DFT results

When tetragonal Rh4MgLa2Ge3 (P-4m2) is calculated with r²SCAN, the calculated band gap is 0.00 eV.
When tetragonal TiZn2O4 is calculated with HSE, the calculated band gap is 4.16 eV. In the lab, TiZn2O4 (cubic inverse spinel, Fd-3m) shows an optical gap of 3.56 eV (direct Tauc plot, phase assigned within multiphase powder, diffuse reflectance Tauc plot).
When orthorhombic ZnHo2S4 (Pnma) is calculated with HSE (remark: 4f levels left out), the calculated band gap is 3.33 eV.
When tetragonal Pu2RbCl5 (I4/mcm) is calculated with HSE, the calculated band gap is 1.05 eV.
When triclinic TaTi8AlCa10Si10O50 (P-1) is calculated with r²SCAN, the calculated band gap is 3.33 eV.
We ran r²SCAN on YAgAu2 (Fm-3m) and found that its calculated band gap is 0.00 eV.
When Rb3Ag(SeO4)2 (P-3m1) is calculated with HSE, the calculated band gap is 4.26 eV.
When monoclinic IrNiSe4 (P2/m) is calculated with r2SCAN+rVV10, the calculated band gap is 0.00 eV.